DFT results

transition-state theory on r²SCAN+rVV10 predicts that the reaction MoCp2H2 → C10H11Mo* + H* (by C-H scission; MoCp2H2 = bis(cyclopentadienyl)dihydridomolybdenum) at a full inhibitor layer of butanethiol (bound by BuSH → C4H9* + S* + ½ H2; 2.7 per nm²) on bare W(110) slab (1.48 nm² cell, gas at 10 Pa) (remark: not checked against measurements; from a constrained structure, not a true saddle; the inhibitors move aside, over an unknown barrier; the top may be a constrained point on the way into the layer; with estimated vibrations) has a lg(r_net / s⁻¹) per site, competing pathways excluded, T = 150 °C of -7.0, a lg(r_net / s⁻¹) per site, competing pathways excluded, T = 250 °C of -5.9 and a lg(r_net / s⁻¹) per site, competing pathways excluded, T = 350 °C of -5.1.
transition-state theory on rev-vdW-DF2//r²SCAN+rVV10 predicts that the reaction N-H* + MoO2(acac)2 → N-MoO2(acac)* + Hacac (MoO2(acac)2 = bis(acetylacetonato)dioxomolybdenum) at a full inhibitor layer of acetylacetone (enol) (bound by Hacac + NH2* → C5H7O2* + NH3; 3.4 per nm²) on amorphous Si3N4 with 4.3×10¹⁴ cm⁻² NH2 and 4.3×10¹⁴ cm⁻² NH (1.16 nm² cell, gas at 10 Pa) (remark: not checked against measurements; crowded by its periodic images; from a constrained structure, not a true saddle; its edge-sharing tetrahedra may be unusually reactive; one patch of a glass that a learned potential made; the final products' energy is unknown; the slab has a lower form; with estimated vibrations) has a lg(r_net / s⁻¹) per site, competing pathways excluded, T = 150 °C of -48.2, a lg(r_net / s⁻¹) per site, competing pathways excluded, T = 250 °C of -39.6 and a lg(r_net / s⁻¹) per site, competing pathways excluded, T = 350 °C of -33.7.